First-principles data

crystal	symmetry	case	measured	functional	remark	result
La3Y	P63/mmc	(0001) surface, 12.0 Å film	-	optB86b-vdW	-	mean density of states in a window of roughly ±0.2 eV centred on EF 2.100 states/eV per atom
ilmenite FeTiO3(0001) slab	-	9.2 Å film	-	DFT-PBEsol	-	mean density of states in a window of roughly ±0.2 eV centred on EF 0.445 states/eV per atom; spin polarization near the Fermi level -100 %; largest on-site spin moment 3.319 μ_B
Sc3BiSe2S4	-	2D form	-	PBEsol0	-	theoretical bandgap energy 3.10 eV
AlInAsSb	R3m, no. 160	-	-	DFT-PBEsol	-	atomic volume 28.5 Å³/atom
CuSrBaO3(010) slab	Imm2, no. 44	6.0 Å film	-	DFT (LDA)	doubtful: it includes the strain energy of another functional's geometry	γ_surf 1.31 J/m²
NiAl	R-3m	-	-	optB88-vdW	-	mean density of states in a window of roughly ±0.2 eV centred on EF 0.393 states/eV per atom; average Fermi velocity 6.477 10⁵ m/s
ferroelectric NbLiO3	-	-	smallest direct gap = 3.9 eV (single crystal, 298 K, direct transition)	DFT-PBE	-	theoretical minimum direct energy gap 3.522 eV
trigonal Al1 B2 P3	P3m1	substitutional zinc on the boron site (site 1 of 2), 1 in 8	-	DFT-PBE	-	theoretical largest gap near EF 0.456 eV; theoretical highest occupied to lowest unoccupied eigenvalue gap 0.000 eV
ZrGeSb	P4/nmm	(100) surface, 5.7 Å film	-	DFT-PBEsol	-	mean nearest-neighbor separation 2.799 angstrom; vertical distance between the film's topmost and bottommost nuclei 3.843 angstrom; shortest interatomic distance 2.650 angstrom
beta-Sn3N4	P63/m	neutral N vacancy (site 2 of 2), 28-atom cell, N-rich	-	DFT-PBE	-	E_form 0.79 eV
AgLi3C2O6	P1, no. 1	-	-	HSE06@PBE	-	theoretical bandgap energy 4.17 eV
GaTh2(100) slab	I4/mcm, no. 140	11.2 Å film	-	r²SCAN+D4	-	γ_surf 1.69 J/m²
Y3Si2F	P-4m2, no. 115	neutral V_Si defect, 24-atom cell, from the pure elements	-	DFT-PBEsol	-	E_form 0.88 eV
gamma-AlTi(110) slab	-	12.0 Å film	-	DFT-r2SCAN	-	mean density of states in a window of roughly ±0.2 eV centred on EF 0.841 states/eV per atom
Sr(001) slab	Im-3m, no. 229	11.7 Å film	-	DFT-PBEsol	-	mean density of states in a window of roughly ±0.2 eV centred on EF 1.355 states/eV per atom
NbHfN2(11-20) slab	P-6m2, no. 187	6.1 Å film	-	PET-OMat-S (machine-learned potential)	-	γ_surf 2.08 J/m²